NaLi4NBr2 [R-3m, rhombohedral], (11-20) facet, 5.7 Å film; hybrid DFT (HSE06); average nearest-neighbor distance ⟨dNN⟩ 2.189 angstrom; distance between the top and bottom atomic planes of the slab 5.141 angstrom; shortest interatomic contact 1.833 angstrom
La2PbI2 [P-3m1, trigonal], nanosheet, 2 layers; r2SCAN+D3(BJ); average nearest-neighbor distance ⟨dNN⟩ 3.273 angstrom; thickness d from the bottommost to the topmost atom 18.40 angstrom; mean interlayer distance 10.87 angstrom
MgPd2Ag6 [C2/m, monoclinic], (001) facet, 18.0 Å film; DFT (r2SCAN); average nearest-neighbor distance ⟨dNN⟩ 2.795 angstrom; distance between the top and bottom atomic planes of the slab 16.17 angstrom; shortest interatomic contact 2.722 angstrom
MoReS3Se [P2/m], sheet, 3 layers; r2SCAN+D3(BJ); average nearest-neighbor distance ⟨dNN⟩ 2.399 angstrom; thickness d from the bottommost to the topmost atom 15.75 angstrom; mean interlayer distance 6.248 angstrom
TlF3 (thallium trifluoride) [Pnma, orthorhombic], (010) facet, 7.1 Å film; hybrid DFT (HSE06); average nearest-neighbor distance ⟨dNN⟩ 2.176 angstrom; distance between the top and bottom atomic planes of the slab 5.947 angstrom; shortest interatomic contact 2.148 angstrom
ScNiSn [P-62m, hexagonal], (10-10) facet, 12.3 Å film; DFT (r2SCAN); average nearest-neighbor distance ⟨dNN⟩ 2.636 angstrom; distance between the top and bottom atomic planes of the slab 10.81 angstrom; shortest interatomic contact 2.564 angstrom
ScV2Ga4 [I4/mmm, tetragonal], (101) facet, 12.0 Å film; DFT (r2SCAN); average nearest-neighbor distance ⟨dNN⟩ 2.569 angstrom; distance between the top and bottom atomic planes of the slab 10.57 angstrom; shortest interatomic contact 2.407 angstrom
TiRhAs, (110) slab, about 8 Å thick (on the ordered crystal's own axes), with Sb for the outermost As; DFT (PBEsol); average nearest-neighbor distance ⟨dNN⟩ 2.488 angstrom; thickness d from the bottommost to the topmost atom 6.930 angstrom; nearest-neighbour distance from a substitution site to the rest of the slab 2.697 angstrom
SrBiO3 [R-3, rhombohedral], (11-20) facet, 12.2 Å film; hybrid DFT (HSE06); average nearest-neighbor distance ⟨dNN⟩ 2.149 angstrom; distance between the top and bottom atomic planes of the slab 11.02 angstrom; shortest interatomic contact 1.984 angstrom
CdSn4Te5 [I4, tetragonal], (110) facet, 13.9 Å film; DFT (PBEsol); average nearest-neighbor distance ⟨dNN⟩ 2.957 angstrom; distance between the top and bottom atomic planes of the slab 12.08 angstrom; shortest interatomic contact 2.871 angstrom
KCNSe [Pbcm, orthorhombic], (010) facet, 6.7 Å film; DFT (r2SCAN); average nearest-neighbor distance ⟨dNN⟩ 1.730 angstrom; distance between the top and bottom atomic planes of the slab 5.885 angstrom; shortest interatomic contact 1.176 angstrom
CdSbO2Cl [P21/m, monoclinic], (010) facet, 12.0 Å film; DFT (r2SCAN); average nearest-neighbor distance ⟨dNN⟩ 2.155 angstrom; distance between the top and bottom atomic planes of the slab 10.39 angstrom; shortest interatomic contact 1.961 angstrom
CaLaAgTe3 [P21/m, monoclinic], (010) facet, 10.8 Å film; DFT (PBEsol); average nearest-neighbor distance ⟨dNN⟩ 2.910 angstrom; distance between the top and bottom atomic planes of the slab 10.27 angstrom; shortest interatomic contact 2.699 angstrom
BaMnAs2O8 [C2/m], (100) surface, 8.1 Å film; DFT (r2SCAN) (remark: not the ground state); average nearest-neighbor distance ⟨dNN⟩ 1.771 angstrom; distance between the top and bottom atomic planes of the slab 7.604 angstrom; shortest interatomic contact 1.668 angstrom
MgRuO4 [P2/c, monoclinic], (001) facet, 7.6 Å film; DFT (r2SCAN); average nearest-neighbor distance ⟨dNN⟩ 1.835 angstrom; distance between the top and bottom atomic planes of the slab 6.734 angstrom; shortest interatomic contact 1.755 angstrom
GaAl2B2N5 [Imm2, orthorhombic], (010) facet, 21.4 Å film; hybrid DFT (HSE06); average nearest-neighbor distance ⟨dNN⟩ 1.675 angstrom; distance between the top and bottom atomic planes of the slab 19.59 angstrom; shortest interatomic contact 1.542 angstrom
HfZr2C3, (10-10) film, about 11 Å thick ({211} on the underlying cubic axes), with Si for the outermost C; DFT (PBEsol); average nearest-neighbor distance ⟨dNN⟩ 2.272 angstrom; thickness d from the bottommost to the topmost atom 11.85 angstrom; nearest-neighbour distance from a substitution site to the rest of the slab 2.716 angstrom
ZrAu2Ga, (110) slab, about 9 Å thick, with Pd for the outermost Au; DFT (PBEsol); average nearest-neighbor distance ⟨dNN⟩ 2.682 angstrom; thickness d from the bottommost to the topmost atom 6.971 angstrom; nearest-neighbour distance from a substitution site to the rest of the slab 2.609 angstrom
Li5NBr2 [Immm, orthorhombic], (010) facet, 9.0 Å film; DFT (PBEsol); average nearest-neighbor distance ⟨dNN⟩ 2.053 angstrom; distance between the top and bottom atomic planes of the slab 8.006 angstrom; shortest interatomic contact 1.860 angstrom
TaNbC [P3m1, trigonal], (11-20) facet, 6.2 Å film; DFT (r2SCAN); average nearest-neighbor distance ⟨dNN⟩ 2.110 angstrom; distance between the top and bottom atomic planes of the slab 4.584 angstrom; shortest interatomic contact 2.076 angstrom
PbGeTeO6 [P312, trigonal], (11-20) facet, 7.7 Å film; hybrid DFT (HSE06); average nearest-neighbor distance ⟨dNN⟩ 1.897 angstrom; distance between the top and bottom atomic planes of the slab 7.484 angstrom; shortest interatomic contact 1.720 angstrom
Nb3Au [P4/mmm, tetragonal], (110) facet, 7.1 Å film; DFT (r2SCAN); average nearest-neighbor distance ⟨dNN⟩ 2.749 angstrom; distance between the top and bottom atomic planes of the slab 4.724 angstrom; shortest interatomic contact 2.708 angstrom
Ta3Al2 [P4/mbm, tetragonal], (100) facet, 10.4 Å film; DFT (r2SCAN); average nearest-neighbor distance ⟨dNN⟩ 2.607 angstrom; distance between the top and bottom atomic planes of the slab 9.155 angstrom; shortest interatomic contact 2.500 angstrom
Pd3Cu, (0001) slab, about 9 Å thick, with Mn for the outermost Cu; DFT (PBEsol); average nearest-neighbor distance ⟨dNN⟩ 2.666 angstrom; thickness d from the bottommost to the topmost atom 6.699 angstrom; nearest-neighbour distance from a substitution site to the rest of the slab 2.667 angstrom